Simulation summary

With RPBE//rev-vdW-DF2, we obtain for Al(CH3CH(CH2)CH3)3 adsorbed on Al/Ni-terminated NiAl(110) precovered with 3.0 (EtCp) per nm² (cell cross-section 1.64 nm^2) (remark: the same calculation in rev-vdW-DF2 missed its lab check on clean surfaces) a binding energy to the surface (negative if bound) of 0.68 eV. Calculations on diffusion of the interstitial N in bulk C11b MoSi2 with RPBE (remark: not checked against measurements) yield an Em of 0.87 eV. With r2SCAN, we obtain for a Ga atom (bonded to 4 O; 3.43 Å from the defect) at interstitial H (charge +1; as a hydroxyl; nearest metals Ga at 2.3 Å, Zn at 2.4 Å, Zn at 2.8 Å, Ga at 3.0 Å and Ga at 3.3 Å) in amorphous oxide of Ga and Zn in the atomic ratio 5:1 (remark: such values missed their lab check; a learned potential made the glass) a ⁷¹Ga C_Q of 24.0 MHz and a quadrupole asymmetry parameter η of 0.15. Calculations on Si replacing S (Si_S) in ordered GeSe0.75S0.25 (space group No. 2) (chemically ordered alloy, elemental reservoirs (Δμi = 0 for all species)) with r2SCAN+rVV10 with HSE06 band edges (remark: not checked against measurements) yield a formation energy (EF = Eg/2) of 2.33 eV and an equilibrium charge state for a mid-gap Fermi level of -2 e.